Computed values

The reaction MoO2Cl2 → MoO2Cl* + Cl* at a full inhibitor layer of HCOOH (bound by HCOOH → CHO2* + ½ H2; 5.6 per nm²) on TiN(100) (clean surface) (1.78 nm² cell) was studied in rev-vdW-DF2//r2SCAN+rVV10 (remark: not checked against measurements; other bonds change too; the inhibitors move aside, over an unknown barrier), where its reaction energy to the adsorbed products, relative to the separated reactants equals 0.14 eV.

Within rev-vdW-DF2, O3* → O2* + O* on Ni(111) (remark: not checked against measurements; a stray imaginary mode, so a lower structure may lie near) is found to have a ΔE_rxn (species adsorbed separately) of -2.51 eV.

Within r2SCAN+rVV10//rev-vdW-DF2, the dissociation of adsorbed Si2H6 into adsorbed SiH3SiH2 and H on Si/Ti-terminated C54 TiSi2(131) (a < b < c setting) (remark: not checked against measurements; an adsorbate has partly split) is found to have a ΔE_rxn (species adsorbed separately) of -0.69 eV.

Within RPBE//rev-vdW-DF2, the reaction Mo(C6H6)* + O* → Mo(cyclo[CCHCHCHCHCH])* + OH* on Mo(110) (remark: this method puts whole depositions too far uphill) is found to have a ΔE_rxn (species adsorbed separately) of 0.74 eV.

Within RPBE//rev-vdW-DF2, the surface reaction Mo(NH2)I3(ads) + H(ads) → Mo(NH2)I2(ads) + HI(ads) on Mo/N-terminated β-Mo2N(001) (remark: this method puts whole depositions too far uphill; the program warned about an electronic state; close to its periodic image, so may depend on the cell's size) is found to have a ΔE_rxn (species adsorbed separately) of 1.65 eV.

The reaction Hf(OtBu)4 → Hf(OtBu)3* + OtBu* (Hf(OtBu)4 = tetrakis(tert-butoxo)hafnium) at a full inhibitor layer of 3-hexyne (bound by hexyne → C6H9* + ½ H2; 2.7 per nm²) on clean Cu(111) (1.48 nm² cell) was studied in r2SCAN+rVV10 (remark: not checked against measurements), where its reaction energy to the adsorbed products, relative to the separated reactants equals 2.72 eV.

The reaction O-[C4H12NSi]* + Hf(NMe2)4 → O-Hf(NMe2)3* + [C4H12NSi]NMe2 (Hf(NMe2)4 = tetrakis(dimethylamido)hafnium) at a full inhibitor layer of bis(dimethylamino)dimethylsilane (bound by SiMe2(NMe2)2 + H* → SiC4H12N* + C2H7N; 3.1 per nm²), less one molecule per cell, on a-Ta2O5 with a surface OH coverage of 4.7 per nm² (1.27 nm² cell) was studied in r2SCAN+rVV10 (remark: not checked against measurements; one patch of a glass that a learned potential made; other bonds change too; the slab has a lower form), where its reaction energy to the adsorbed products, relative to the separated reactants equals 0.06 eV and its ΔE_r for non-interacting reactants going to non-interacting products equals -0.45 eV.

the formation of adsorbed cyclopentadiene and H* from cyclo[CH2CH2CHCHCH]* on Rh(211) was studied in r2SCAN+rVV10//rev-vdW-DF2 (remark: not checked against measurements; the slab's lower magnetic state isn't used), where its ΔE_rxn (species adsorbed separately) equals -0.52 eV.